First-principles data

vacuum-separated ZrO2 (110) slab containing 6 cation planes and constructed from the tetragonal structure (space group P42/nmc), indexed on a 3.6 × 3.6 × 5.2 Å cell, with 2 × (O replaced by NH) on each face per 26 Å² cell by r2SCAN+rVV10 (remark: not checked against measurements; it may have no barrier to the lower form; only metastable) → mid-film cation–anion polar displacement (in-plane magnitude) 0.063 angstrom, size of the out-of-plane polar shift between the cation and anion sublattices in the middle of the film 0.000 angstrom